Calculated properties

- LaLuS2F2 (C2/m, No. 12): DFT (LDA) calculated E_gap 2.00 eV
- KInO2 (P63/mmc): DFT-r2SCAN density 5.337 g/cc, mean nearest-neighbour (NN) spacing 2.343 Å, unit-cell parameter a 3.306 Å, unit-cell parameter c 12.23 Å, ⟨d⟩ from the In site to its 6 NNs 2.222 Å
- ordered HgS0.375Se0.625 (R3m, No. 160): DFT-HSE06 mean atomic volume 28.1 Å^3/atom
- ZrWCoSi2 (I-4m2), -1.5% biaxial strain in the (110) plane: DFT-PBEsol magnetic moment 0.20 μB per atom
- NbWV2Ge2 (P4mm): DFT-r2SCAN D(E) averaged from about 0.2 eV below to about 0.2 eV above E_F 0.671 states/eV per atom
- MgMn2P2 (P-3m1, No. 164): DFT-PBEsol magnetic moment 0.42 μB per atom
- K3Sc3Se2STe3 (Cm, No. 8), -0.8% strain applied along the [100] axis: HISS calculated minimum vertical band gap 2.720 eV
- ScPd2Mg2 (P-3m1, No. 164), using the ScPd2In2 cell parameters: DFT-r2SCAN calculated E_gap 0.00 eV
- MgMnNi2C (P4/mmm, No. 123): DFT-r2SCAN (remark: not the ground state; doubtful) mean atomic volume 11.6 Å^3/atom
- Sr3CaS2O2 (P4/mmm, No. 123): DFT-PBEsol bulk modulus 66 GPa
- Y2Sc2Sn2N (I4/mmm, No. 139): HISS D(E) averaged from about 0.2 eV below to about 0.2 eV above E_F 0.696 states/eV per atom
- CaGe (Cmcm, No. 63): DFT (LDA) mean atomic volume 23.2 Å^3/atom